| Formula | Space group | Functional | Small-sphere absorption in water over the 400–700 nm range [μm²/μm³] | Small-sphere absorption in water over the 700–1350 nm range [μm²/μm³] |
|---|---|---|---|---|
| CoNi9Ge2 | P4/mmm | r2SCAN | 15 | 2.7 |